When ReRuRhGe (F-43m) is calculated with HSE12 (remark: without LO-TO splitting), the ω_max(Γ) is 157 cm-1.